crystal & symmetry & case & theory & result \\
\hline
Cu$_2$AgCl$_3$ & I-4m2, #119 & - & GFN1-xTB (tight binding) & modulus of rigidity (Hill average) 9.27 GPa; Young's modulus E in the Hill approximation 26.31 GPa; C$_{11}$ 67.12 GPa; C$_{12}$ 40.75 GPa; C$_{13}$ 51.25 GPa \\
NbLuSe$_6$ & - & nanosheet & DFT (LDA) & calculated band gap 0.00 eV \\
LiH2N & I-4 & - & PBE+D3(BJ) & calculated lowest direct bandgap 3.771 eV \\
CoNi7Al8 & Pmmm & - & DFT-PBE & average volume per atom 12.0 Å3/atom \\
Fe$_2$Cr$_2$LuGe$_2$ & Pnnm, #58 & - & DFT-PBE & magnetic moment per atom 0.00 Bohr magnetons per atom \\
Al$_2$O$_3$ & R3m, #160 & -1.5% uniaxial strain parallel to [11-20] & rigid-ion Morse (force field) & energy relative to the unstrained structure 1.165 meV/atom; axial stress under uniaxial loading (tensile positive) -2.955 GPa \\
Al$_4$Ni$_3$Co & R-3m, #166 & under biaxial strain of +3% in the (0001) plane & DFT-PBEsol & strain along the (0001) plane normal -1.316 % \\
MgCsF$_3$ & Pm-3m, #221 & ε = +3% along [111], all other strain components zero & DFT-r2SCAN & hole conductivity effective mass (directional harmonic mean) 1.347 m_e \\